First-principles data

DFT (PBEsol) gives Ba3SeTe2 [P-3m1, no. 164] a calculated band gap of 1.48 eV. DFT (r2SCAN) predicts that Mg5ZnS3Se3 [R3, no. 146] has a calculated band gap of 3.17 eV. DFT (PBEsol) predicts that Y2C3N6 [C2/m, no. 12] has a calculated band gap of 2.36 eV. DFT (r2SCAN) predicts that Sr2AgAs [R-3m, no. 166] (lattice fixed to that of Sr2AgP) has a calculated band gap of 0.49 eV.